Computed values

With RPBE ΔSCF on r2SCAN+rVV10 geometries, we obtain for a Co atom (in C10H8Co; bonded to 10 C, and to Co of the surface) of reacted CoCp2 (split into C10H8Co (on Co) and 2 × H (on Co)) on pristine cobalt (0001) substrate (coverage 1.19 per nm²) (remark: not checked against measurements; other products may be lower; less sure for a transition metal in a compound) a core-level Co 2p3/2 binding-energy shift (relative to Co bonded to 7 C in gaseous CoCp(CO)2, after adding the adsorbate-free surface's work function) of -2.07 eV.
With PBEsol ΔSCF on r2SCAN+rVV10 geometries, we obtain for a surface Co atom (bonded to 7 Si, and to C of the adsorbate; 0.3 Å below the adsorbate-free surface's top heavy atom) beside reacted COS (split into CO (on Co) and S (on Co and Si)) on CoSi2(111) (bare, Si-Co-Si termination) (coverage 0.91 per nm²) (remark: its lab check passed, but had no case like this; other products may be lower) a core-level Co 2p3/2 binding-energy shift (relative to the substrate's own line) of 0.53 eV.